First-principles data

With LAK on r2SCAN geometries, we obtain for an O atom (bonded to 2 In and 1 Zn at 2.01 to 2.06 Å) in amorphous InGaZnO4 (defect-free, quenched sample 7) (remark: such values missed their lab check; a learned potential made the glass) a quadrupole coupling C_Q of ¹⁷O of 2.93 MHz.

Calculations on ZrCp(NMe2)3 adsorbed on amorphous SiO2 with 4.1 OH per nm² (coverage 0.69 per nm², reacted: ZrC11H24N3 (with H from the surface, on O)) with ωB97M-V//r2SCAN+rVV10 (remark: the same calculation in r2SCAN+rVV10 missed its lab check; one small patch, and a learned potential made the glass; the surface is metastable, as it has a lower form; other products may be lower) yield a reactive adsorption energy from the gas (negative if exothermic) of -2.38 eV.